We ran BEEF-vdW on Ge1 Hf3 N2 (P6₃/mmc) and found that its density of states within about 0.4 eV of the Fermi energy is 0.314 states/eV per atom.
When Nb5VCr2 (C2) is calculated with HSE06, the density of states within about 0.4 eV of the Fermi energy is 0.679 states/eV per atom and the ΔE_mix vs. Immm V₃Cr and Immm Nb₃Cr is 21.67 meV/atom.
We ran r²SCAN on Fe2 Mn1 Ni5 Pt2 (C2/m) and found that its density of states within about 0.4 eV of the Fermi energy is 0.558 states/eV per atom, its spin polarization near EF is -47.14 % and its maximum spin magnetic moment on a single atom is 3.717 μ_B.
We ran HSE06 on Mo1 Ta3 W12 (C2/m) and found that its density of states within about 0.4 eV of the Fermi energy is 0.311 states/eV per atom.
We ran r²SCAN on the Na(Ca) defect (next to 6 Ga and 2 Ni) in Ca3 Ga3 Ni1 (P1̄) (sublattice concentration 1/12) and found that its density of states within about 0.4 eV of the Fermi energy is 0.600 states/eV per atom.
We ran optB86b-vdW on Mg1 Rh4 Zr3 (R3̄m) and found that its density of states within about 0.4 eV of the Fermi energy is 0.783 states/eV per atom.
We ran LDA on ZrNbMoIr (F-43m) and found that its density of states within about 0.4 eV of the Fermi energy is 0.516 states/eV per atom.
When the neutral V(Ni) defect (site 2 of 3) in Ni3 Pd1 Se6 (R3) (30-atom host supercell) is calculated with HSE06, the density of states within about 0.4 eV of the Fermi energy is 0.428 states/eV per atom.
We ran HSE06 on the neutral W(In) defect (13-fold site) in In3 Ti4 W1 (P4/mmm) (32-atom host supercell) and found that its density of states within about 0.4 eV of the Fermi energy is 0.507 states/eV per atom.
When the neutral Ni(Ge) defect (4-fold site) in Ba2 Ge3 Ni1 Pt4 (P4̄m2) (30-atom host supercell) is calculated with r2SCAN+rVV10, the density of states within about 0.4 eV of the Fermi energy is 0.693 states/eV per atom.
When VFe2Pd2Pt4 (Cm) is calculated with BEEF-vdW (remark: doubtful), the density of states within about 0.4 eV of the Fermi energy is 0.764 states/eV per atom, the spin polarization near EF is -41.23 % and the maximum spin magnetic moment on a single atom is 2.938 μ_B.
When Mn6Co6WGe5 (P-62m) (far pair) is calculated with r²SCAN, the density of states within about 0.4 eV of the Fermi energy is 0.654 states/eV per atom, the spin polarization near EF is -18.06 % and the maximum spin magnetic moment on a single atom is 3.155 μ_B.
We ran PBEsol on C3 N4 Zr7 (C2/m) and found that its density of states within about 0.4 eV of the Fermi energy is 0.259 states/eV per atom.
When the Mn(Pt) defect (site 1 of 4) in beta-NbPt₃ (dopant: Mn, 8.33%) is calculated with HSE06, the density of states within about 0.4 eV of the Fermi energy is 0.334 states/eV per atom, the spin polarization near EF is -13.28 %, the total spin moment ms of the cell is 3.229 μ_B and the maximum spin magnetic moment on a single atom is 4.186 μ_B.
When L10 AuCu (P4/mmm) is calculated with PBEsol, the density of states within about 0.4 eV of the Fermi energy is 0.294 states/eV per atom.
We ran TM on Bi1 Sc5 Te4 (C2/m) and found that its density of states within about 0.4 eV of the Fermi energy is 0.705 states/eV per atom.
When Cl substituting for Se (site 2 of 8) in V9Se8 (P1) (1 in 16) is calculated with r2SCAN+SOC, the density of states within about 0.4 eV of the Fermi energy is 0.588 states/eV per atom.
We ran PBEsol on a neutral Mo vacancy in HfMoFe4 (F-43m) (24-atom cell) and found that its density of states within about 0.4 eV of the Fermi energy is 1.240 states/eV per atom, its spin polarization near EF is -1.60 %, its total spin moment ms of the cell is 21.68 μ_B and its maximum spin magnetic moment on a single atom is 1.511 μ_B.
When the neutral V(Fe) defect (next to 4 Fe, 2 Ni and 6 Pt) in Fe6 Ni1 Pt5 (Immm) (36-atom host supercell) is calculated with r²SCAN, the density of states within about 0.4 eV of the Fermi energy is 0.628 states/eV per atom, the spin polarization near EF is -49.77 %, the total spin moment ms of the cell is 60.34 μ_B and the maximum spin magnetic moment on a single atom is 3.249 μ_B.
When the Cu(Pt) defect in L12 Pt₃In (Pm3̄m) (sublattice concentration 1/24) is calculated with PBEsol, the density of states within about 0.4 eV of the Fermi energy is 0.659 states/eV per atom.
We ran vdW-DF3-opt2 on Au1 Ca4 Pt1 (C2/c) and found that its density of states within about 0.4 eV of the Fermi energy is 0.597 states/eV per atom.
When the neutral V(Sc) defect (site 2 of 3) in As1 Sc5 Se4 (Immm) (30-atom host supercell) is calculated with r2SCAN+SOC, the density of states within about 0.4 eV of the Fermi energy is 0.491 states/eV per atom.
When a neutral Nb vacancy (14-fold site) in Nb3Ru4Ga (R-3m) (32-atom cell) is calculated with optPBE-vdW, the density of states within about 0.4 eV of the Fermi energy is 0.620 states/eV per atom.
When As substituting for Se (next to 3 Zr) in ZrPtSe2Te2 (P3m1) (1 in 8) is calculated with r2SCAN+D3(BJ), the density of states within about 0.4 eV of the Fermi energy is 0.183 states/eV per atom.
When the Sn(Al) defect in L21 NbRu₂Al (sublattice concentration 1/8) is calculated with r²SCAN, the density of states within about 0.4 eV of the Fermi energy is 0.328 states/eV per atom.
When La1 Rh2 (P6₃/mmc) is calculated with r²SCAN, the density of states within about 0.4 eV of the Fermi energy is 0.682 states/eV per atom.
We ran HISS on Ru2 Ta3 W1 (Imma) and found that its density of states within about 0.4 eV of the Fermi energy is 0.360 states/eV per atom.
When Ag6 Cu1 (Immm) is calculated with BEEF-vdW, the density of states within about 0.4 eV of the Fermi energy is 0.261 states/eV per atom.
We ran r2SCAN+D3(BJ) on the Ge(Bi) defect in Bi1 Se4 Te1 (P1̄) (sublattice concentration 1/6) and found that its density of states within about 0.4 eV of the Fermi energy is 0.411 states/eV per atom.
We ran HSE12 on Co3Ni5 (P2/m) (remark: doubtful: the cells may be in different spin or electronic states, so their differences needn't come from the stated change) and found that its density of states within about 0.4 eV of the Fermi energy is 0.217 states/eV per atom, its spin polarization near EF is -16.32 % and its maximum spin magnetic moment on a single atom is 2.235 μ_B.
We ran r²SCAN on the neutral V(Rh) defect in Ge1 Rh1 Si2 Sr1 (I4mm) (25-atom host supercell) and found that its density of states within about 0.4 eV of the Fermi energy is 0.351 states/eV per atom.
When Zr substituting for Ti (next to 6 N) in TiMoCN (P-3m1) (1 in 8) is calculated with HISS+SOC (remark: doubtful: the cells may be in different spin or electronic states, so their differences needn't come from the stated change), the density of states within about 0.4 eV of the Fermi energy is 0.321 states/eV per atom.